First-principles data

compound & space group & theory & remark & result \\
\hline
Y6PuO12 & R-3 & r2SCAN meta-GGA & - & shortest Pu–O bond length 2.07 Å; shortest Y–O bond length 2.21 Å \\
CrLi2O2 & Immm & r2SCAN+U & - & separation of the two highest valence bands in the VBM spin channel 0.11 eV \\
Cu5PtPd6 & Cmmm & r2SCAN meta-GGA & - & real part of the dielectric constant at a wavelength of 633 nm -13; ε″(633 nm) 18 \\
SnTiHf & P-62m & r2SCAN meta-GGA & - & mean atomic volume 20.4 A^3/atom \\
Au2Pd6Y & P42/mnm & r2SCAN meta-GGA & - & calculated Eg^SOC 0.00 eV \\
NiFeYSi2 & I-4m2 & r2SCAN meta-GGA & metallic, and in good metals electrons carry most of the heat & B/G ratio 1.58; longitudinal wave velocity 6.44 km/s; speed of sound (transverse waves) 3.77 km/s; Debye velocity 4.18 km/s; Debye temperature θD 504 K; minimum phonon thermal conductivity 1.3 W m⁻¹ K⁻¹ \\
NbAg3F8 & C222 & r2SCAN+rVV10 shifted to the HSE06 gap & - & photon energy hν at the 1 per micron onset of direct absorption 3.09 eV; calculated E_onset − Eg 0.09 eV; photon energy hν at the 10 per micron onset of direct absorption 3.47 eV; direct optical absorption coefficient α at λ = 589 nm 0.00 per μm; ideal PCE at 0.5 μm absorber thickness (direct transitions only) 3.3 % \\
BiAc3K4O8 & R-3m & r2SCAN + spin-orbit coupling & - & energy separation of the spin-split valence bands 0.00 meV; linear spin-splitting coefficient for holes 0.00 eV Å; energy separation of the spin-split conduction bands 0.00 meV; spin-splitting coefficient αCB 0.00 eV Å \\